At the r2SCAN+rVV10//rev-vdW-DF2 level, the reaction Ti(CH3)2Cp2* → Ti(cyclo[CCHCHCHCH])(CH3)2(Cp)* + H* on Si-terminated C54-TiSi2(111) precovered with 8.8 Cl per nm² (1.82 nm² cell) (remark: the same calculation in rev-vdW-DF2 missed its lab check on clean surfaces' barriers; the barrier may be far too high, as the path may not begin at the reactant's lowest pose; the surface itself rearranges; counts from the reactant's rearranged layer; the top may be too high, as its layer is in a higher form than the reactant's; may include a further rebuilding of the surface) shows an energy of the activated complex relative to the reactant in the gas phase of 2.22 eV. According to RPBE//rev-vdW-DF2, the reaction Ru(CH3)Cp(CO)2* → Ru(CH3)Cp(CO)* + CO* on Ru(0001) precovered with 10.1 O per nm² (1.59 nm² cell) has an energy of the activated complex relative to the reactant in the gas phase of 1.66 eV and a TS energy shift, covered minus clean surface, gas-referenced of 2.10 eV. According to RPBE//rev-vdW-DF2, the reaction Ni(CH2CHCH2)2* → Ni(CH2CHCH2)(CH2CCH2)* + H* on Si-terminated NiSi2(111) precovered with 5.2 CH3 per nm² (1.15 nm² cell) (remark: the surface itself rearranges) has an energy of the activated complex relative to the reactant in the gas phase of 2.27 eV. At the r2SCAN+rVV10//rev-vdW-DF2 level, the reaction Rh(acac)(cod)* → Rh(CH3C(O)CHC(CH2)O)(cod)* + H* on Rh(211) precovered with 7.9 NH per nm² (1.78 nm² cell, acac: acetylacetonate, cod: 1,5-cyclooctadiene) (remark: the same calculation in rev-vdW-DF2 missed its lab check on clean surfaces' barriers; any barrier to entering the layer is left out; the slab's lower magnetic state isn't used) shows an energy of the activated complex relative to the reactant in the gas phase of -0.52 eV. At the optB88-vdW//rev-vdW-DF2 level, H elimination from adsorbed Ir(hfac)(CO)2, Ir(hfac)(CO)2* → Ir(CF3C(O)CC(CF3)O)(CO)2* + H*, on Ir(211) at an Al precoverage of 4.4 nm⁻² (1.82 nm² cell, hfac: hexafluoroacetylacetonate) (remark: the same calculation in rev-vdW-DF2 missed its lab check on clean surfaces' barriers; the barrier may be too high, as the path starts above the reactants' lowest state) shows an energy of the activated complex relative to the reactant in the gas phase of -4.06 eV. According to rev-vdW-DF2, NH3* → NH2* + H* on Mo(321) already carrying 14.4 × 10¹⁴ NH/cm² (1.11 nm² cell) (remark: this method missed its lab check on clean surfaces' barriers; the search may have missed a lower arrangement of the layer; any barrier to entering the layer is left out) has an energy of the activated complex relative to the reactant in the gas phase of -0.24 eV. At the rev-vdW-DF2 level, SiHCl3* → SiHCl2* + Cl* on Si-terminated RhSi(011) (MnP type, b < a < c) with 10.1 F nm⁻² preadsorbed (1.58 nm² cell) (remark: this method missed its lab check on clean surfaces' barriers; the layer has a lower arrangement that the search missed; the surface itself rearranges; counts from the reactant's rearranged layer; the top may be too high, as its layer is in a higher form than the reactant's; may include a further rebuilding of the surface) shows an energy of the activated complex relative to the reactant in the gas phase of 1.44 eV. At the optB88-vdW//rev-vdW-DF2 level, hydrogen transfer to the surface (SiH3CH3* → SiH2CH3* + H*) on tetragonal MoSi2(112) with Si termination and an initial Si adatom density of 16.9 nm⁻² (1.24 nm² cell) (remark: the same calculation in rev-vdW-DF2 missed its lab check on clean surfaces' barriers; the layer has a lower arrangement that the search missed; the surface itself rearranges; counts from the reactant's rearranged layer) shows an energy of the activated complex relative to the reactant in the gas phase of -0.09 eV and a TS energy shift, covered minus clean surface, gas-referenced of -0.17 eV.